{"compound": "tetragonal CsPb₂Cl₅", "method": "r2SCAN with spin-orbit coupling", "spin splitting at the top of the valence band with the r2SCAN meta-GGA [meV]": 0.000, "Rashba parameter at the VBM (r2SCAN) [eV Å]": 0.00, "conduction-band-edge spin splitting calculated with r²SCAN [meV]": 0.000, "Rashba parameter at the conduction band minimum (r2SCAN) [eV Å]": 0.00, "ΔE_valley (VBM, r2SCAN) [meV]": 0.000}
{"compound": "cubic rubidium iodate (RbIO₃)", "space_group": "I-43m", "method": "r2SCAN with spin-orbit coupling", "spin splitting at the top of the valence band with the r2SCAN meta-GGA [meV]": 0.000, "Rashba parameter at the VBM (r2SCAN) [eV Å]": 0.00, "conduction-band-edge spin splitting calculated with r²SCAN [meV]": 0.000, "Rashba parameter at the conduction band minimum (r2SCAN) [eV Å]": 0.00, "ΔE_valley (VBM, r2SCAN) [meV]": 0.000}
{"compound": "trigonal HfBrCl", "space_group": "P-3m1", "method": "r2SCAN with spin-orbit coupling", "spin splitting at the top of the valence band with the r2SCAN meta-GGA [meV]": 0.000, "Rashba parameter at the VBM (r2SCAN) [eV Å]": 0.00, "conduction-band-edge spin splitting calculated with r²SCAN [meV]": 0.000, "Rashba parameter at the conduction band minimum (r2SCAN) [eV Å]": 0.00, "ΔE_valley (VBM, r2SCAN) [meV]": 0.000}
{"compound": "triclinic YSiAs₂F₁₃", "space_group": "P1", "method": "r2SCAN with spin-orbit coupling", "spin splitting at the top of the valence band with the r2SCAN meta-GGA [meV]": 3, "Rashba parameter at the VBM (r2SCAN) [eV Å]": 0.03, "conduction-band-edge spin splitting calculated with r²SCAN [meV]": 11, "Rashba parameter at the conduction band minimum (r2SCAN) [eV Å]": 0.06, "single-axis share of the spin texture at the conduction band minimum in r²SCAN [%]": 69}
{"compound": "monoclinic CdAl₂PoTe₃", "space_group": "Cm", "method": "r2SCAN with spin-orbit coupling", "spin splitting at the top of the valence band with the r2SCAN meta-GGA [meV]": 44, "Rashba parameter at the VBM (r2SCAN) [eV Å]": 0.78, "uniaxial share of the spin texture around the valence band maximum, calculated with r2SCAN [%]": 98, "overall uniaxial spin fraction at the valence band maximum in r²SCAN [%]": 93, "conduction-band-edge spin splitting calculated with r²SCAN [meV]": 37}
{"compound": "tetragonal CuKrI", "space_group": "P4/nmm", "method": "r2SCAN with spin-orbit coupling", "spin splitting at the top of the valence band with the r2SCAN meta-GGA [meV]": 0.000, "Rashba parameter at the VBM (r2SCAN) [eV Å]": 0.00, "conduction-band-edge spin splitting calculated with r²SCAN [meV]": 0.000, "Rashba parameter at the conduction band minimum (r2SCAN) [eV Å]": 0.00, "ΔE_valley (VBM, r2SCAN) [meV]": 0.000}
{"compound": "SbB3O6", "space_group": "C2", "method": "r2SCAN with spin-orbit coupling", "spin splitting at the top of the valence band with the r2SCAN meta-GGA [meV]": 10, "Rashba parameter at the VBM (r2SCAN) [eV Å]": 0.12, "uniaxial share of the spin texture around the valence band maximum, calculated with r2SCAN [%]": 100, "overall uniaxial spin fraction at the valence band maximum in r²SCAN [%]": 100, "conduction-band-edge spin splitting calculated with r²SCAN [meV]": 17}
{"compound": "rhombohedral BiAlO₃", "space_group": "R3c", "method": "r2SCAN with spin-orbit coupling", "spin splitting at the top of the valence band with the r2SCAN meta-GGA [meV]": 24, "conduction-band-edge spin splitting calculated with r²SCAN [meV]": 36, "Rashba parameter at the conduction band minimum (r2SCAN) [eV Å]": 0.49, "single-axis share of the spin texture at the conduction band minimum in r²SCAN [%]": 57, "overall single-axis fraction of the CBM spin texture (r2SCAN) [%]": 48}
{"compound": "rhombohedral PbSbO₃Cl", "space_group": "R-3", "method": "r2SCAN with spin-orbit coupling", "spin splitting at the top of the valence band with the r2SCAN meta-GGA [meV]": 0.000, "Rashba parameter at the VBM (r2SCAN) [eV Å]": 0.00, "conduction-band-edge spin splitting calculated with r²SCAN [meV]": 0.000, "Rashba parameter at the conduction band minimum (r2SCAN) [eV Å]": 0.00, "ΔE_valley (VBM, r2SCAN) [meV]": 0.000}
{"compound": "monoclinic Tl₂CdCl₄", "space_group": "C2/c", "method": "r2SCAN with spin-orbit coupling", "spin splitting at the top of the valence band with the r2SCAN meta-GGA [meV]": 0.000, "Rashba parameter at the VBM (r2SCAN) [eV Å]": 0.00, "conduction-band-edge spin splitting calculated with r²SCAN [meV]": 0.000, "Rashba parameter at the conduction band minimum (r2SCAN) [eV Å]": 0.00, "ΔE_valley (VBM, r2SCAN) [meV]": 0.000}
{"compound": "β-TaON", "space_group": "P21/c", "method": "r2SCAN with spin-orbit coupling", "spin splitting at the top of the valence band with the r2SCAN meta-GGA [meV]": 0.000, "Rashba parameter at the VBM (r2SCAN) [eV Å]": 0.00, "conduction-band-edge spin splitting calculated with r²SCAN [meV]": 0.000, "Rashba parameter at the conduction band minimum (r2SCAN) [eV Å]": 0.00, "ΔE_valley (VBM, r2SCAN) [meV]": 0.000}